r²SCAN (on a learned potential's structures, which DFT didn't relax again where its forces were small, with any size correction from that potential's own relaxations) run on Gd3AlO6 (Cmc21) finished: copper interstitial migration energy along the most favorable pathway = 0.451 eV
r²SCAN (on a learned potential's structures, which DFT didn't relax again where its forces were small, with any size correction from that potential's own relaxations) run on Al2O5Sn (No. 63) (remark: here with no correction for the supercell's size) finished: copper interstitial migration energy along the most favorable pathway = 0.833 eV
r²SCAN (on a learned potential's structures, which DFT didn't relax again where its forces were small, with any size correction from that potential's own relaxations) run on Ti3O(PO4)3 (P21/m) (remark: here with no correction for the supercell's size) finished: copper interstitial migration energy along the most favorable pathway = 0.651 eV
r²SCAN+U (on a learned potential's structures, which DFT didn't relax again where its forces were small, with any size correction from that potential's own relaxations) run on NiO4Se (No. 63) finished: copper interstitial migration energy along the most favorable pathway = 1.644 eV